According to PET-OMat-S (machine-learned potential), SbP$_3$ in R3 has a volume per atom of 23.2 A^3/atom. According to hybrid DFT (HSE06), a V$_{\mathrm{O}}^{0}$ center (2-fold site) in ScAgCr$_2$O$_8$ in I$\bar{4}$m2 (36-atom cell) (remark: doubtful) has a calculated largest E$_g$ near the Fermi energy of 1.990 eV.